Simulation summary

Task: estimate the r²SCAN result for AuO (No. 88).
Answer: computed bandgap energy 0.5 eV

Task: estimate the r²SCAN shifted to the HSE06 gap result for YWN₃ (No. 12).
Answer: computed offset of the absorption onset above the band gap 0.28 eV, direct optical absorption onset E_onset at 10 μm⁻¹ 2.70 eV, linear absorption coefficient (direct transitions, 589 nm) 3.7 per μm and ideal solar cell efficiency for a 0.5 μm thick absorber with direct absorption only 23.3 %

Task: estimate the r²SCAN result for ordered RuSe₀.₅S₁.₅ (No. 4).
Answer: pressure coefficient of the band gap dE_g/dP -3.9 meV/GPa, computed band-gap deformation potential dE_g/d ln V 0.67 eV, computed change in the smallest direct energy gap per unit volumetric strain -0.14 eV and bulk modulus under hydrostatic loading 172 GPa

Task: estimate the r²SCAN result for Mg₃AgZn (No. 63).
Answer: Mg–Ag nearest-neighbor distance 2.81 Å and Mg–Zn nearest-neighbor distance 2.83 Å